Computed values

transition-state theory on r2SCAN+rVV10 gives a single Ge adatom on one-layer MoSe2 (remark: this method missed its lab check on barriers; functionals disagree on its spin) a rate per path of hopping in the easiest direction (25 °C) of 1.1e+08 s⁻¹, a rate per path of hopping in the easiest direction (100 °C) of 6.1e+08 s⁻¹, a rate per path of hopping in the easiest direction (250 °C) of 4.1e+09 s⁻¹ and a rate per path of hopping in the easiest direction (400 °C) of 1.2e+10 s⁻¹.

HSE06 on r2SCAN geometries predicts that an O atom (bonded to 3 Ga; 2.79 Å from the defect) at an O vacancy (charge 0; the missing O was bonded to 3 Ga; nearest metals Ga at 1.5 Å, Ga at 1.6 Å, Ga at 2.6 Å, In at 3.1 Å and Ga at 3.4 Å) in In-Ga-O in the amorphous phase (In:Ga at. ratio 1:2) (remark: such values missed their lab check; a learned potential made the glass) has a quadrupole coupling C_Q of ¹⁷O of 6.25 MHz.

rev-vdW-DF2//r2SCAN+rVV10 predicts that the reaction AlCl3(g) → AlCl2* + Cl* (dissociative adsorption; AlCl2 goes to the In atom and Cl to the N atom) at two bonded surface atoms (bare In and bare N) on InN(11-20) surface without adsorbates (periodic surface cell, 1.40 nm²) (remark: r2SCAN+rVV10 missed its lab check on barriers; a lower path may exist) has an activation barrier (from the adsorbed state) of 2.93 eV, a transition-state energy (relative to the separated reactants) of -0.48 eV and a reverse barrier of 0.32 eV.

RPBE//r2SCAN+rVV10 gives the reaction 1/2 F2(g) → F(surface) on initially bare Rh(111), after adsorbing 1.3 F per nm² (0.75 nm² cell) (remark: r2SCAN+rVV10 missed its lab check; its electronic state is in doubt; r2SCAN+rVV10's magnetism here may be an artefact) a mean reaction energy (from zero up to this coverage) of -2.20 eV.

PBE0-D3(BJ)//ωB97X-D3(BJ) gives an intermediate of the gas-phase ligand exchange MoH(O)2Cl + BH3 → MoH2(O)2 + BH2Cl (singlet, with both the old and the new bonds) (remark: not checked against measurements) an enthalpy at 298 K relative to the separated reactants of -85.6 kJ/mol.

DLPNO-CCSD(T)/CBS//B3LYP-D4 plus ωB97M-V/SMD solvation predicts that the aqueous oxidation of the Si-H bond of SiH2(NH2)-H (a cluster model of hydrogen-rich nitride or polysilazane) by peracetic acid (stepwise oxidative pathway, 1 M etchant, 3 added explicit waters) (remark: this method missed its lab check; probably overstates the barrier, as another protonated group would leave first) has a Gibbs energy barrier at 25 °C (largest rise from the reactants or any minimum reached first) of 57.7 kJ/mol and a log10 of the Eyring rate per bond in s⁻¹ (25 °C, 1 mol/L of etchant) of 2.7.

binary-encounter-Bethe (BEB) theory on G0W0 levels//ωB97X-D3(BJ) predicts that gaseous Si(OH)3(OEt) (name: ethoxytrihydroxysilane) (remark: not checked against measurements) has an electron energy at the peak of the ionization cross section of 86 eV.

r2SCAN+rVV10 predicts that the reaction Al-O + H2 → Al-H + H-O of one molecule with one Al-O bond in amorphous HfAl2O5 network (one 1.73 Å bond screened for low product energy, nearest neighbours 4 O for the attacked Al and 3 Al for the leaving O, whose remaining bonds lie 116° and 125° from this one) (remark: this method missed its lab check on reaction energies; a learned potential made the glass; other bonds change too; the search is unsure in glasses with a metal; the attacked bond doesn't fully break) has a reaction energy (from the free gas and the empty glass, negative if favourable) of 0.62 eV.

harmonic transition-state theory on optB88-vdW//rev-vdW-DF2 predicts that the reaction Ni(Me-amd)* → Ni(CH3NC(CH3)NCH2)* + H* on Ni/Si-terminated NiSi(010) (axes b < a < c) (Me-amd: N,N'-dimethylacetamidinate) (remark: the same calculation in rev-vdW-DF2 missed its lab check on barriers) has a log10 of the forward rate constant in s⁻¹ (200 °C) of 0.9, a log10 of the forward rate constant in s⁻¹ (300 °C) of 3.0, a log10 of the forward rate constant in s⁻¹ (400 °C) of 4.4 and a log10 of the backward rate constant in s⁻¹ (300 °C, per site at unit coverages) of -3.0.

RPBE gives a single Sn adatom at a close-packed step of Mo(110) (remark: the same calculation in r2SCAN+rVV10 missed its lab check on barriers) a hopping barrier on the upper terrace of 0.383 eV, a hopping barrier along the step's foot of 0.336 eV, a barrier for descending the step by a hop, from its upper edge of 0.721 eV, a Ehrlich-Schwoebel barrier by a hop (descent saddle less terrace saddle) of 0.554 eV, a barrier for descending the step by exchange, from its upper edge of 0.978 eV and a Ehrlich-Schwoebel barrier by exchange (descent saddle less terrace saddle) of 0.810 eV.

RPBE gives In (indium) [I4/mmm, no. 139] (bct, (011)[1-11] shear, other stress components relaxed) (remark: in r2SCAN the structure is unstable, or nearly so, even before it's strained; so low a stress is rough, and there may be a later peak) a true shear stress (at 19.8% shear strain) of 0.46 GPa, a true shear stress (at 20.4% shear strain) of 0.46 GPa and a true shear stress (at 21% shear strain) of 0.45 GPa.

r2SCAN predicts that B at a vacancy trap on the Al sublattice of AlSc [Pm-3m, no. 221] (B coordination: 8 Sc + 6 Al, vacancy E_f included, B ref.: B2H6 with H2 evolved, Al ref.: pure element) (remark: not checked against measurements) has a solution energy (without zero-point energy) of 1.86 eV and a solution energy (with zero-point energy) of 1.47 eV.